Simulation summary

amorphous Nb58Ti32Zr10 oxide was studied in r2SCAN (remark: a learned potential made the glass), where its static relative permittivity equals 25.342.